orthorhombic Al$_{5}$PtNi$_{2}$ (space group Imm2) by DFT (PBEsol) => formation energy per atom -0.50 eV per atom
rhombohedral LaH$_{2}$Br (space group R$\bar{3}$m) by PBEsol+D3(BJ) => formation energy per atom -1.33 eV per atom
palmierite-type Nb$_{2}$Ba$_{3}$O$_{8}$ by optB88-vdW (remark: doubtful: it includes the strain energy of another functional's geometry) => formation energy per atom -3.30 eV per atom
monoclinic Zn$_{2}$CaCs$_{2}$S$_{4}$ (space group C2/m) by PET-OMAD-S (machine-learned potential) => formation energy per atom -1.30 eV per atom
Ba2ZnO3 (space group P-3m1) by vdW-DF-C09 => formation energy per atom -2.25 eV per atom
Ruddlesden-Popper SnSr$_{2}$O$_{4}$ (space group I4/mmm) by BEEF-vdW => formation energy per atom -2.47 eV per atom
tetragonal Co$_{6}$BSnPb (space group P4$_{2}$/mmc) by DFT (r2SCAN) (remark: doubtful: it includes the strain energy of another functional's geometry) => formation energy per atom 0.23 eV per atom
Ge3Si6C (space group R3m) by DFT (PBEsol) => formation energy per atom 0.22 eV per atom
BaLiP (space group P63/mmc) by PET-OMat-S (machine-learned potential) => formation energy per atom -0.93 eV per atom
monoclinic GaFeO$_{4}$ (space group P2$_{1}$/c) by rMS-RPBEl (remark: not the ground state; doubtful: it includes the strain energy of another functional's geometry) => formation energy per atom -1.12 eV per atom
Zn3In3Si2TaO14 (space group P321) by DFT (r2SCAN) => formation energy per atom -2.19 eV per atom
TiZnBi (space group I4/mmm) by DFT (r2SCAN) => formation energy per atom -0.21 eV per atom
RbSrCl3 (space group R-3) by DFT (r2SCAN) => formation energy per atom -2.57 eV per atom
In2Ga5PSb6 (space group R3m) by DFT (LDA) (remark: doubtful: it includes the strain energy of another functional's geometry) => formation energy per atom -0.09 eV per atom
orthorhombic In$_{4}$Au$_{3}$AgO$_{8}$ (space group Imm2) by DFT (LDA) (remark: doubtful: it includes the strain energy of another functional's geometry) => formation energy per atom -1.22 eV per atom
hexagonal GaPtTi (space group P6$_{3}$/mmc) by hybrid DFT (HSE06) => formation energy per atom -0.95 eV per atom
tetragonal Sn$_{3}$Cd$_{5}$ (space group P4/mmm) by hybrid DFT (HSE06) => formation energy per atom 0.08 eV per atom
Cr3Mo5 (space group Im-3m) by DFT (PBEsol) => formation energy per atom 0.08 eV per atom
orthorhombic Ni$_{7}$Ti$_{2}$ (space group Fmmm) by DFT (r2SCAN) => formation energy per atom -0.30 eV per atom
orthorhombic Au$_{8}$TaZr (space group Cmmm) by RPA@r2SCAN => formation energy per atom -0.14 eV per atom
Tl2VSCl5 (space group I4mm) by PET-MAD-S 1.6 (machine-learned potential) => formation energy per atom -1.20 eV per atom
monoclinic Pt$_{2}$Mo$_{2}$NbGe$_{6}$ (space group Cm) by DFT (r2SCAN) => formation energy per atom -0.07 eV per atom
NaLi3O4 (space group P-1), P-1 order with 56% unlike pairs by DFT (r2SCAN) (remark: doubtful: a label or description may not fit the structure that was computed) => formation energy per atom -1.46 eV per atom
tetragonal NbTiS (space group P4/nmm) by SOGGA (remark: doubtful: it includes the strain energy of another functional's geometry) => formation energy per atom -0.98 eV per atom